Calculated properties

Task: estimate the r2SCAN meta-GGA result for a (010)-oriented surface of InGaS₂ (indium gallium sulfide) (C2/c) (11.9 Å thick layer).
Answer: specific surface energy 0.28 J/m²

Q: What does DFT (PBEsol) give for a (101)-oriented surface of RaZnPF (P4/nmm) (7.6 Å thick layer)?
A: The conduction band minimum below the vacuum level is 2.98 eV.